Simulation summary

Formula	Case	Theory	Remark	Isotropic ⁸⁹Y hyperfine coupling a [MHz]	Axial ⁸⁹Y hyperfine coupling b (A∥ = a + 2b) [MHz]
cubic Y2O3	substitutional Zn impurity at the Y site, charge +1, spin 1, on the Y site with 6 O at a mean 2.28 Å, about C2 symmetry, nucleus: Y with 6 O at 2.23 to 2.36 Å, 2.36 Å from the atom with the most spin, mean of 2 alike	r²SCAN on HSE06 geometries	a lower, rearranged state exists; the isotropic part lacks core polarization	2.55	0.16